Simulation summary

Compound  Symmetry  System  Functional  Remark  Result
Al2GaInY2N6  P1  neutral vacancy on the N sublattice (site 1 of 6), 36-atom supercell  r2SCAN  -  net spin magnetic moment per cell 1 μ_B; maximum site-projected spin moment 0.065 μ_B
HfSr2O4  Pbam  -  PET-OMAD-S (machine-learned potential)  -  cell volume per atom 14.5 Å^3/atom
nickel monosilicide(010) surface  Pmmn  thickness t = 14.7 Å  PBE  -  specific surface energy 1.60 J m⁻²
Pt2Mo-type VNi2  Immm  (100) surface, 7.5 Å film  PBEsol  -  density of states within about 0.2 eV of the Fermi energy 1.111 states/eV per atom
w-boron nitride(11-20) surface  -  thickness t = 11.5 Å  HSE06@PBE  -  ionisation energy 7.58 eV
LiNiSSe  P3m1  (11-20) surface, 5.2 Å film  PBE+rVV10L  doubtful: it includes the strain energy of another functional's geometry  specific surface energy 0.74 J m⁻²
Al3GaSc2N6  Cm  -  PET-MAD-S 1.6 (machine-learned potential)  -  G_H 80.56 GPa; Hill Young's modulus E_H 209.8 GPa; highest Γ-point phonon frequency of the simulation cell 726.3 1/cm; mixing enthalpy with respect to R3m GaAlN2 and R3m ScAlN2 12.34 meV/atom; Poisson's ratio (Hill) 0.302; polycrystalline longitudinal sound velocity 8.680 km s⁻¹
rock salt lead(II) telluride  Fm-3m  neutral vacancy on the Pb sublattice, 32-atom host supercell, Pb-rich regime  PET-OMat-S (machine-learned potential)  -  energy of formation 1.72 eV